First-principles data

compound, space group, theory, result
Rb5Tl3O, Cmcm, r2SCAN shifted to the HSE06 gap, refractive index at 589 nm (along a) 3.17; refractive index at 589 nm (along b) 1.67; refractive index at 589 nm (along c) 2.22
NaMnInF6, P42nm, r2SCAN+U shifted to the HSE06 gap, refractive index at 589 nm (across c) 1.46; refractive index at 589 nm (along c) 1.48
C16H12ClFN2, P-1, r2SCAN+rVV10 shifted to the HSE06 gap, refractive index at 589 nm (at 24° from c) 1.74; refractive index at 589 nm (nearly perpendicular to the bc plane) 1.95; refractive index at 589 nm (at 45° from b) 2.03
AgIrF5, C2/c, r2SCAN shifted to the HSE06 gap, refractive index at 589 nm (at 14° from c) 1.94; refractive index at 589 nm (at 12° from a) 2.28; refractive index at 589 nm (along b) 2.81